Computed values

With MS-PBEl, we obtain for triclinic AlGaZnS<sub>3</sub>O (space group P1, triclinic) (remark: doubtful: it includes the strain energy of another functional's geometry) a mixing energy relative to ZnGaAlS<sub>4</sub> and ZnGaAlO<sub>4</sub> in the I-4 structure of 41.09 meV/atom.